With harmonic transition-state theory on optB88-vdW//rev-vdW-DF2, we obtain for the reaction Ru(cymene)(chd)* + O* → Ru(cyclo[C(C(CH3)2)CHCHC(CH3)CHCH])(chd)* + OH* on Ru(0001) (chd: 1,3-cyclohexadiene, cymene: p-cymene) (remark: the same calculation in rev-vdW-DF2 missed its lab check on barriers) a log10 of the forward rate constant in s⁻¹ at 200 °C, per site at unit coverages of -1.5, a log10 of the forward rate constant in s⁻¹ at 300 °C, per site at unit coverages of 1.1 and a log10 of the forward rate constant in s⁻¹ at 400 °C, per site at unit coverages of 2.9.
With harmonic transition-state theory on rev-vdW-DF2, we obtain for the reaction CHCHCHCHCC* + O* → CHCCHCHCC* + OH* on Mo(110) (remark: this method missed its lab check on barriers; a lower path, on which other bonds change too, may exist) a log10 of the forward rate constant in s⁻¹ at 200 °C, per site at unit coverages of -3.8, a log10 of the forward rate constant in s⁻¹ at 300 °C, per site at unit coverages of -0.8, a log10 of the forward rate constant in s⁻¹ at 400 °C, per site at unit coverages of 1.3 and a log10 of the reverse rate constant in s⁻¹ at 300 °C, per site at unit coverages of 1.1.